DFT results

When the (110) surface of rock salt (Fm-3m) ZnO (with water at a chemical potential of -1.0 eV from a free molecule's energy at 0 K, lowest termination found) is calculated with r2SCAN+rVV10 (remark: this method missed its lab check), the surface energy is 1.07 J m-2.
We ran r2SCAN+rVV10 on the (110) surface of rutile (P42/mnm) GeO2 (with water at a chemical potential of -1.5 eV from a free molecule's energy at 0 K, lowest termination found) (remark: this method missed its lab check) and found that its surface energy is 1.30 J m-2.